Ni$_2$TaSe$_2$S (P2$_1$/m, No. 11) by r²SCAN+rVV10 -> R(450 nm) 39 %, R(550 nm) 38 %, R(633 nm) 37 %, R(650 nm) 37 %
Zr2GaP (P21/m) by r2SCAN meta-GGA -> R(450 nm) 47 %, R(550 nm) 51 %, R(633 nm) 52 %, R(650 nm) 53 %
RbAuTe (P63/mmc) by r²SCAN+rVV10 -> R(450 nm) 25 %, R(550 nm) 23 %, R(633 nm) 22 %, R(650 nm) 22 %
AgCu$_3$ (C2/m, No. 12) by r2SCAN meta-GGA -> R(450 nm) 56 %, R(550 nm) 67 %, R(633 nm) 75 %, R(650 nm) 79 %
Ga$_4$ZnRh$_5$ (P4/mmm, No. 123) by r2SCAN meta-GGA -> R(450 nm) 48 %, R(550 nm) 47 %, R(633 nm) 47 %, R(650 nm) 48 %
Au$_9$Mg$_3$Y$_2$ (C222, No. 21) by r2SCAN meta-GGA -> R(450 nm) 55 %, R(550 nm) 64 %, R(633 nm) 61 %, R(650 nm) 61 %
Al$_3$Ni$_2$Y (Cmcm, No. 63) by r2SCAN meta-GGA -> R(450 nm) 47 %, R(550 nm) 45 %, R(633 nm) 47 %, R(650 nm) 47 %
CaMg3Au2 (Pmc21) by r2SCAN meta-GGA -> R(450 nm) 70 %, R(550 nm) 70 %, R(633 nm) 72 %, R(650 nm) 72 %
CuPtZrSc (F$\bar{4}$3m, No. 216) by r2SCAN meta-GGA -> R(450 nm) 29 %, R(550 nm) 36 %, R(633 nm) 48 %, R(650 nm) 53 %
Ru$_5$Hf$_2$B$_4$ (Pbam, No. 55) by r2SCAN meta-GGA -> R(450 nm) 49 %, R(550 nm) 49 %, R(633 nm) 49 %, R(650 nm) 49 %
Zr$_4$MgC$_3$ (R$\bar{3}$m, No. 166) by r2SCAN meta-GGA -> R(450 nm) 52 %, R(550 nm) 50 %, R(633 nm) 45 %, R(650 nm) 45 %
AlMgAg$_2$Se$_4$ (I$\bar{4}$, No. 82) by r²SCAN+rVV10 -> R(450 nm) 16 %, R(550 nm) 12 %, R(633 nm) 12 %, R(650 nm) 12 %
InZn$_{16}$Y$_2$ (R3m, No. 160) by r2SCAN meta-GGA -> R(450 nm) 70 %, R(550 nm) 63 %, R(633 nm) 61 %, R(650 nm) 61 %
Li9Al4 (C2/m) by r2SCAN meta-GGA -> R(450 nm) 52 %, R(550 nm) 46 %, R(633 nm) 47 %, R(650 nm) 48 %
Bi$_8$Ni$_3$La$_4$ (P$\bar{4}$m2, No. 115) by r²SCAN+rVV10 -> R(450 nm) 41 %, R(550 nm) 46 %, R(633 nm) 45 %, R(650 nm) 46 %
Ti4InAsN2 (P-6m2) by r2SCAN meta-GGA -> R(450 nm) 52 %, R(550 nm) 51 %, R(633 nm) 54 %, R(650 nm) 54 %